{"formula": "In2BiTe3", "sg": "P-3m1, no. 164", "case": "(10-10)-oriented surface, 15.3 Å thick film", "xc": "GGA-PBE", "remark": "doubtful: it includes the strain energy of another functional's geometry", "surface energy per unit area [J/m²]": 0.25}
{"formula": "rock salt barium selenide", "sg": "Fm-3m, no. 225", "case": "(110)-oriented surface, 13.9 Å thick film", "xc": "MACE-MPA-0 (machine-learned potential)", "surface energy per unit area [J/m²]": 0.59}
{"formula": "A-type scandia", "case": "(0001)-oriented surface, 22.2 Å thick film", "xc": "LDA", "remark": "doubtful: it includes the strain energy of another functional's geometry", "surface energy per unit area [J/m²]": 0.94}
{"formula": "fluorite-type lanthanum dihydride", "sg": "Fm-3m, no. 225", "case": "(110)-oriented surface, 7.9 Å thick film", "xc": "MACE-MPA-0 (machine-learned potential)", "surface energy per unit area [J/m²]": 0.84}
{"formula": "KFe2As2", "sg": "I4/mmm, no. 139", "case": "(101)-oriented surface, 7.2 Å thick film", "xc": "GGA-PBE", "surface energy per unit area [J/m²]": 0.81}
{"formula": "beta-nickel monoaluminide", "case": "(110)-oriented surface, 10.1 Å thick film", "xc": "PET-OMat-S (machine-learned potential)", "surface energy per unit area [J/m²]": 1.57}
{"formula": "MnSe", "sg": "P63/mmc", "case": "(10-10) surface, 13.1 Å film", "xc": "WC", "remark": "not the ground state; doubtful: it includes the strain energy of another functional's geometry", "surface energy per unit area [J/m²]": 0.60}
{"formula": "D019 Ti3Ga", "sg": "P63/mmc", "case": "(0001) surface, 16.1 Å film", "xc": "r²SCAN", "surface energy per unit area [J/m²]": 2.12}
{"formula": "tantala", "sg": "Cmmm, no. 65", "case": "(010)-oriented surface, 13.1 Å thick film", "xc": "MACE-MPA-0 (machine-learned potential)", "surface energy per unit area [J/m²]": 0.69}
{"formula": "InAuSb2", "sg": "R3m", "case": "(11-20) surface, 4.5 Å film", "xc": "PET-MAD-S 1.6 (machine-learned potential)", "surface energy per unit area [J/m²]": 0.38}
{"formula": "titanium digermanide", "sg": "Immm, no. 71", "case": "(010)-oriented surface, 3.5 Å thick film", "xc": "r²SCAN", "remark": "doubtful: it includes the strain energy of another functional's geometry", "surface energy per unit area [J/m²]": 0.99}
{"formula": "NbAl5", "sg": "P6322", "case": "(10-10) surface, 13.0 Å film", "xc": "MACE-MPA-0 (machine-learned potential)", "surface energy per unit area [J/m²]": 1.92}
{"formula": "ordered In0.5Ga0.5", "sg": "Pm-3m, no. 221", "case": "(110)-oriented surface, 7.5 Å thick film", "xc": "LDA (VWN)", "remark": "doubtful: it includes the strain energy of another functional's geometry", "surface energy per unit area [J/m²]": 0.52}
{"formula": "TiCo2Al2", "sg": "I4mm, no. 107", "case": "(110)-oriented surface, 7.9 Å thick film", "xc": "GGA-PBEsol", "surface energy per unit area [J/m²]": 2.15}
{"formula": "LaAgCoGe2", "sg": "I-4m2", "case": "(100) surface, 4.2 Å film", "xc": "MACE-MPA-0 (machine-learned potential)", "surface energy per unit area [J/m²]": 0.92}
{"formula": "CSi2", "sg": "C2/m, no. 12", "case": "(010)-oriented surface, 8.1 Å thick film", "xc": "Tersoff (force field)", "surface energy per unit area [J/m²]": 1.55}